Simulation summary

* NbP (001) [I4$_{1}$md]/Bi$_{2}$TeO$_{6}$ (010) [Cmce] interface: r2SCAN+rVV10 interface dipole -0.10 eV
* I41/amd YSi2(001) on P-43m Cu3VSe4(100): r2SCAN+rVV10 interface dipole -0.50 eV